First-principles data

Formula & Symmetry & Case & Theory & Result \\
\hline
TaNb3N4 & P-6m2 & -1.5% uniaxial strain along [0001] & PET-OMAD-S (machine-learned potential) & strain energy 4.866 meV per atom; longitudinal stress in uniaxial tension (+) or compression (−) -9.683 GPa \\
carbon & - & two-dimensional crystal, both in-plane lattice constants changed by +1.6% & AM05 & strain energy 16.69 meV per atom; mean in-plane 2D stress (positive = tensile) 5.974 N/m \\